First-principles data

crystal, space group, theory, calculated minimum direct band gap [eV]
At2Zn, "P63mc, no. 186", r2SCAN+rVV10, 1.819